According to HSE06+SOC, ZnxCd1−xSe (x = 0.6875)/HgxCd1−xS (x = 0.3125) (substrate: InP(001)) has a conduction band offset (Hg0.3125Cd0.6875S relative to Zn0.6875Cd0.3125Se) of -0.699 eV, a valence band offset (Zn0.6875Cd0.3125Se relative to Hg0.3125Cd0.6875S) of 0.350 eV, a calculated bandgap of Zn0.6875Cd0.3125Se of 1.822 eV and a calculated bandgap of Hg0.3125Cd0.6875S of 1.474 eV.

According to r2SCAN+rVV10 with HSE06 band edges, Fm-3m HfO2(110) on F-43m GaSb(110) has a valence band offset (HfO2 relative to GaSb) of -3.57 eV and a conduction band offset (HfO2 relative to GaSb) of 1.25 eV.

According to r2SCAN+rVV10 with HSE06 band edges, a CdS (100) [F-43m]/SmSF (001) [P4/nmm] junction (remark: 4f levels left out) has a valence band offset (CdS relative to SmSF) of 0.87 eV and a conduction band offset (CdS relative to SmSF) of 0.94 eV.

At the a dielectric-dependent hybrid+SOC level, Sr0.5Pb0.5ZrO3/BiScO3 on BiScO3(001) (remark: this method failed a lab check: barrier for electrons) shows a conduction band offset (BiScO3 relative to Sr0.5Pb0.5ZrO3) of -0.752 eV.

According to r2SCAN, a WSi2/Ga2AsP (001) Schottky junction has an interface energy per unit area of 1.76 J/m².

At the HSE06+SOC level, GaSb/In0.375Al0.4375Ga0.1875Sb (substrate: GaSb(001)) shows a conduction band offset (In0.375Al0.4375Ga0.1875Sb relative to GaSb) of 0.308 eV, a valence band offset (GaSb relative to In0.375Al0.4375Ga0.1875Sb) of 0.071 eV, a calculated bandgap of GaSb of 0.589 eV and a calculated bandgap of In0.375Al0.4375Ga0.1875Sb of 0.969 eV.

At the r2SCAN+rVV10 level, a film of TaB2 (0001) [P6/mmm] on YIr2 (111) [Fd-3m] shows a work of separation (WoS) of 4.87 J/m², a closest atomic contact across the interface of 2.25 Å and a junction contact potential of 2.82 eV.

At the r2SCAN level, the a-ZrO2–TcZr interface (remark: a learned potential made the glass) shows a work function of the metal surface exposed by separating the interface of 3.598 eV and an unrelaxed W_sep of 3.870 J/m².